Within HSE06@PBE, Se_{Te}^{×} (site 1 of 3) in ordered GeSe0.5Te0.5 (space group Cm, monoclinic) (36-atom cell) (remark: doubtful: the step to a band edge, which was taken from another method's bands, may not hold here) is found to have a calculated largest energy gap near the Fermi level of 0.736 eV and a calculated occupied-unoccupied gap of 0.736 eV.
Within PBE0@PBE, InAlO3 (space group P63/mmc) is found to have a calculated largest energy gap near the Fermi level of 4.734 eV and a calculated occupied-unoccupied gap of 4.734 eV.
Within DFT (PBE), Se substituting for Br (site 1 of 2) in CuHgSBr (space group Pmma) (12.5% Se) (remark: doubtful: the moment doesn't fit the electron count, so bands are partly filled on this k-mesh) is found to have a calculated largest energy gap near the Fermi level of 0.434 eV and a calculated occupied-unoccupied gap of 0.000 eV.
Within HSE06+D3(BJ)-ATM, v_{Zn}^{×} (site 3 of 3) in ordered Mg0.125Cd0.375Zn0.5O (space group Cm, monoclinic) (32-atom cell) is found to have a calculated largest energy gap near the Fermi level of 1.057 eV, a calculated occupied-unoccupied gap of 0.159 eV, a total spin magnetic moment of the cell of 2 μB and a largest atomic spin magnetic moment of 0.478 μB.
Within DFT (PBEsol), v_{O}^{×} (3-fold site) in bismuth antimonate (space group Cmmm, orthorhombic) (24-atom cell) is found to have a calculated largest energy gap near the Fermi level of 1.005 eV and a calculated occupied-unoccupied gap of 1.005 eV.
V_{Al}^{×} (site 2 of 2) in ordered In0.25Ga0.25Al0.5N (space group Pm, monoclinic) (32-atom cell) was studied in LAK, where its calculated largest energy gap near the Fermi level equals 1.564 eV and its calculated occupied-unoccupied gap equals 0.460 eV.
BiSb3SeTe5 (space group Cm) was studied in HSE06@PBE, where its calculated largest energy gap near the Fermi level equals 0.506 eV and its calculated occupied-unoccupied gap equals 0.506 eV.
Al_{Ge} (site 2 of 2) in ordered Hf0.5Zr0.5GeO4 (space group I-4, tetragonal) (1 in 4) was studied in DFT (PBEsol), where its calculated largest energy gap near the Fermi level equals 3.828 eV and its calculated occupied-unoccupied gap equals 0.000 eV.